Simulation summary

Within PET-OMat-S (machine-learned potential), Hg4As [R-3m] (remark: doubtful: it relaxed to a cell whose proportions differ from the given one's by over 8%) is found to have a formation energy per atom of 0.20 eV atom⁻¹.
Within SevenNet-0 (machine-learned potential), InGaScAlO6 [R3] is found to have a volume of 10.9 Å3/atom.